First-principles data

high-Σ asymmetric grain boundary in fcc Cu (Σ75, 52.2°, planes (3 -4 0)/(2 -11 10)) with interstitial C (MLIP stability rank 50/70 (rank 1 most stable), solute coverage 1.04 atoms/nm²) was studied in DFT-PBEsol (remark: not checked against measurements), where its segregation energy, E_seg = E(segregated) − E(most stable site in bulk Cu) equals -0.29 eV.